DFT results

Task: estimate the DFT-PBE result for ZnHgS2 (P3m1, #156).
Answer: formation energy -0.42 eV/atom

Q: What does GFN1-xTB (tight binding) give for SnGe3 (P-4m2, #115)?
A: The volume is 26.1 Å³/atom.

Q: What does DFT-HSE06 give for VZnSrO4 (I4mm, #107)?
A: The computed band gap is 0.00 eV.

Task: estimate the DFT-PBE result for zinc-blende InP (F-43m, #216) ((001)-plane biaxial strain: +1%).
Answer: computed band gap 0.32 eV
When unstrained InP (zincblende, F-43m) is measured, the band gap is 1.29 eV (300 K).